Computed values

TiSeS (P21/m) by r2SCAN+D4 -> ΔH<sub>f</sub> -1.41 eV atom⁻¹
InBi<sub>4</sub>Se<sub>5</sub>S<sub>2</sub> (C2/m) by r2SCAN+rVV10 -> modulus of rigidity 17 GPa, Young's modulus 44 GPa
Pt<sub>2</sub>KS<sub>3</sub> (P-3m1) by HSE06 hybrid DFT -> theoretical E<sub>g</sub> 2.19 eV
Pt<sub>2</sub>Pd<sub>3</sub>La (P6/mmm) by r2SCAN meta-GGA (remark: with spin-orbit coupling) -> energy above the convex hull of competing phases 53 meV/atom